DFT results

Within r²SCAN, Be15Ge16AsP32 (space group No. 81) is found to have a volume per atom of 17.7 Å^3/atom.